Computed values

| Formula | Symmetry | System | Theory | Remark | Result |
|---|---|---|---|---|---|
| NaLi7HfO6 | P1 | - | DFT-PBE | - | average electron effective mass 0.58 mₑ |
| TiNbRu4Al2 | P4/mmm | Ga substituting for Al (site 1 of 2), 1 in 8 | DFT-PBEsol | - | substitution energy E_sub 0.50 eV |
| WMoSe3S | - | sheet | DFT-r2SCAN | doubtful | electron affinity 3.73 eV |
| HfZr2N3 | I4/mmm | - | rev-vdW-DF2 | - | electronic density of states near the Fermi level (within about 0.2 eV) 0.302 states/eV per atom |
| CsKAgInBr6 | F-43m, No. 216 | - | DFT-PBEsol | - | atomic volume 32.1 Å3/atom |
| AuInSn2 | P4/mmm, No. 123 | - | PET-OMat-S (machine-learned potential) | - | elastic modulus C44 17.67 GPa; Hill-averaged Poisson ratio 0.393; polycrystalline longitudinal sound velocity 2.782 km/s; transverse acoustic velocity vT in polycrystalline form 1.167 km/s; Debye temperature derived from elastic moduli 134.2 K |
| AgAl6 | C2/m, No. 12 | neutral antisite Ag on the Al sublattice (AgAl) (next to 3 Ag and 9 Al), 28-atom cell, Al-rich | PET-MAD-S 1.6 (machine-learned potential) | - | defect formation energy -0.10 eV |
| Na2LiSbO4 | P-6m2, No. 187 | Zn on the Li site (ZnLi), under -1% of biaxial strain in the (0001) plane (on the ordered crystal's own axes), 1 in 4 | PBE+D3 | doubtful: it includes the strain energy of another functional's geometry | substitution energy E_sub -0.38 eV |